Compound	Symmetry	Case	Functional	Remark	Result
Cu interstitial in a-Y₂O₃	-	in charge state +1, E_F = (E_VBM + E_CBM)/2, averaged over the most favourable site per cell	PBEsol on r2SCAN geometries	not checked against measurements; a learned potential made the glass; the glass settled further in some cells	incorporation energy with respect to bulk Cu 0.12 eV; formation energy with μ_Cu set to the energy of an isolated Cu atom -3.95 eV
SnPdY	Pnma, no. 62	r²SCAN meta-GGA geometry, axes labelled c, a, b from longest to shortest	r2SCAN+SOC + Boltzmann transport with a constant mean free path	the same calculation in r2SCAN missed its lab check	apparent carrier concentration from the magnitude of the mean Hall coefficient at 295 K 2.32 ×10²² cm⁻³; Hall mobility μ_H at 295 K per nanometer of mean free path 1.40 cm² V⁻¹ s⁻¹
the aqueous conversion of [Ni(C6H8N3O2)(H2O)3]⁺ (octahedral, triplet, ligand bound by 1 amine N, 1 carboxyl O and 1 ring N, protonated at ring N) to [Ni(C6H8N3O2)(H2O)2]⁺ (square pyramidal, triplet, ligand bound by 1 amine N, 1 carboxyl O and 1 ring N, protonated at ring N)	-	balanced by liquid water; ligand, in any protonation state: L-histidinate	ωB97M-V/SMD//B3LYP-D4 with no outer waters	not checked against measurements	standard Gibbs energy difference (products − reactants) at 25 °C 26.5 kJ mol⁻¹
an adlayer of atomic Al on Cu(111)	-	0.9 nm² cell	r2SCAN+rVV10//rev-vdW-DF2	not checked against measurements	average formation energy per adsorbate at a coverage of 1.1 nm⁻², relative to bulk Al 0.33 eV; average formation energy per adsorbate at a coverage of 13.3 nm⁻², relative to bulk Al -0.40 eV; average formation energy per adsorbate at a coverage of 15.5 nm⁻², relative to bulk Al -0.34 eV; average formation energy per adsorbate at a coverage of 17.7 nm⁻², relative to bulk Al -0.28 eV